Formula	Case	Functional	Remark	Result
dimerized Si(100)-(2×1) with one terminal Si-Cl bond per dimer atom	etch step (*Si)SiCl3 + H2O(g) → *SiH + SiCl3(OH)(g) (H2O breaking the last Si-Si back bond; once the site has reacted with 2 Cl2), 1.18 nm² cell	RPBE//r²SCAN+rVV10	r2SCAN+rVV10 missed its lab check on barriers; includes the strain of a crowded layer; may include the relief of strain in an etched pit; the saddle covers only part of the step; the saddle may be that of another motion	ΔE‡_rev (adsorbed products → TS) 4.99 eV
clean InAs(111)B-(2×2) surface	reaction In(CH3)3(g) → In(CH3)2* + CH3* (dissociative adsorption) at two atoms of one trimer (bare As and bare As), 1.92 nm² cell	HSE06-D3(BJ)//r²SCAN+rVV10	r2SCAN+rVV10 missed its lab check on barriers; other bonds change too	energy barrier of the reverse step 1.10 eV
pristine tetragonal SrTiO₃(001) with TiO₂ termination	etch step *TiF3 + HF(g) → *TiF3-F + H (on 1 O), where F is shared with Ti, Sr and Sr (HF splitting its H-F bond; once the site has reacted with 3 HF), 1.21 nm² cell	r²SCAN+rVV10	not checked against measurements; the product isn't quite the equation's	reverse activation energy from an intermediate 1.19 eV
unsaturated bond on a Ga atom bonded to three As atoms, close to the interface of Al₂O₃ on In₀.₅Ga₀.₅As(110)	1.2 Å into the In0.5Ga0.5As from interface 1, the upper (110) face of In0.5Ga0.5As against Al2O3, total charge +1, reaction: Ga-H → bare Ga + H in a nearby bond	r2SCAN	one path at one site in one model; the bonds that change differ from those named; not checked against measurements	ETS − EFS 0.21 eV
clean MgO(100)	ligand transfer O* + PF5 → O-PF4* + F*, which hands F to a top Mg atom (originally bonded to 5 O), 1.41 nm² cell	ωB97M-V//r²SCAN+rVV10	not checked against measurements; a higher saddle may lie on the way; a lower path may exist; includes a rearrangement of the surface; the saddle covers only part of the step; the saddle may be that of another motion	Eb,rev 0.24 eV
a-Si₃N₄ (NH₂ areal density = 4.3 nm⁻², NH areal density = 4.3 nm⁻²)	etch step (*N)2(*NH)SiF + HF(g) + NH3(g) → (*N)2SiF2 + *NH2 + NH3(g) (HF breaking the Si-N back bond (to *NH), with NH3 as the proton's relay), at the Si that starts bonded to F at 1.61, N at 1.70, N at 1.78 and N at 1.82 Å, whose 1.70 Å bond breaks, 1.16 nm² cell	r²SCAN+rVV10	this method missed its lab check on barriers; a barrierless path may exist; a higher saddle may lie on the way; its edge-sharing tetrahedra may be unusually reactive; one patch of a glass that a learned potential made; one site of one small amorphous model; other bonds change too; the saddle covers only a later part of the step; the saddle covers only part of the step; the saddle may be that of another motion; the surface is metastable, as it has a lower form	ΔE‡_rev (adsorbed products → TS) 0.05 eV
chlorinated m-HfO₂(1̄11) with 9.2 Cl/nm²	ligand transfer Cl* + Hacac → acac* + HCl, which hands acac to a top Hf atom (originally bonded to 4 O and 3 Cl), 1.31 nm² cell	r²SCAN+rVV10	this method missed its lab check on barriers; a far lower form of the product probably exists; a higher saddle may lie on the way; a lower path may exist; includes the strain of a crowded layer	barrier for the reverse step, starting from the adsorbed products 0.87 eV
O vacancy near the SiO₂/polar-Al₀.₂₅Ga₀.₇₅N interfaces	5.9 Å into the amorphous SiO2 from interface 1, the metal face, (0001), of Al0.25Ga0.75N against SiO2, total charge 0, reaction: among the atoms of Si-Si + a free H atom, a step that forms Si-H	r²SCAN+rVV10	one path at one site in one model; a more direct path may be much lower; a doubtful saddle; no saddle lies above both ends; not checked against measurements	ETS − EFS 3.07 eV
an N dangling bond (backed by two Si) near the interface of Si4O5N2 on Si(001)	3.7 Å into the amorphous Si4O5N2 from interface 2, total charge +1, reaction: N-H → bare N + H on a nearby anion	HSE06	one path at one site in one model; the products have a lower arrangement; a carrier stays in the bands, so the reacting atoms have another charge; not checked against measurements	ETS − EFS 0.35 eV; ΔE = E_final − E_initial 2.60 eV
a Ge dangling bond (backed by two Ge and one O) near the interface of HfO2 on Ge(001)	0.4 Å into the Ge from interface 2, the lower (001) face of Ge against HfO2, total charge 0, reaction: Ge-H + H2O → Ge-OH + H2	RPBE	one path at one site in one model; an end point may not be fully relaxed; may include a change elsewhere in the stack; the climb out of an intermediate well exceeds this barrier; more than one step, with one saddle converged; no saddle lies above both ends; not checked against measurements	ETS − EFS 0.42 eV
Ge3≡Ge• dangling bond near the SiO₂/Ge(001) interface	1.1 Å into the Ge from interface 2, total charge 0, reaction: Ge-H → bare Ge + H in a nearby bond	HISS	one path at one site in one model; the products have a lower arrangement; not checked against measurements	ETS − EFS 0.70 eV; ΔE = E_final − E_initial 1.60 eV
hydroxylated anatase TiO2(001), with 4.7 terminal OH per nm²	reaction O-Ti(NEtMe)3* + H2O → O-Ti(NEtMe)2(OH)* + HNEtMe (co-reactant's ligand exchange; following O-H* + Ti(NEtMe)4 → O-Ti(NEtMe)3* + HNEtMe; the grafted Ti is bonded to one O of the surface), 1.28 nm² cell	r²SCAN+rVV10	this method missed its lab check on barriers; a barrierless path may exist; a higher saddle may lie on the way; the saddle covers only a later part of the step; the saddle covers only part of the step; the starting surface has a lower form	reverse activation energy from an intermediate 0.16 eV
bare α-Al2O3(0001)	ligand transfer O* + COCl2 → O-COCl* + Cl*, which hands Cl to a top Al atom (originally bonded to 3 O), 1.37 nm² cell	RPBE//r²SCAN+rVV10	not checked against measurements; includes a rearrangement of the surface; the barrier may be largely the molecule's release from another site	Eb,rev 2.53 eV
O3≡Si• dangling bond near the SiO₂/Si(110) interface	4.3 Å into the amorphous SiO2 from interface 2, total charge 0, reaction: Si-H + HCl → Si-Cl + H2	r²SCAN+rVV10	one path at one site in one model; not checked against measurements	ETS − EFS 2.50 eV
H-terminated AlN(0001) apart from the reaction site	reaction Ga(C2H5)3(g) + NH2* → NH(Ga(C2H5)2)* + C2H6(g) (exchange with a surface group; the two bonds swap partners) at a surface Al atom, H on three top atoms in four, a neighbouring Al bears H, 1.00 nm² cell	rev-vdW-DF2//r²SCAN+rVV10	not checked against measurements; a higher saddle may lie on the way; a lower path may exist; the saddle covers only a later part of the step; the saddle covers only part of the step; the saddle may be that of another motion; the surface rearranged as it relaxed	reverse activation energy from an intermediate 1.62 eV
bare rutile GeO2(110)	etch step *GeBr2 + HBr(g) → *GeBr2-Br + H (on 1 O) (HBr splitting its H-Br bond; once the site has reacted with 2 HBr), 1.07 nm² cell	rev-vdW-DF2//r²SCAN+rVV10	not checked against measurements; other bonds change too; sensitive to the slab's thickness; the product isn't quite the equation's	Ea (reverse) 0.26 eV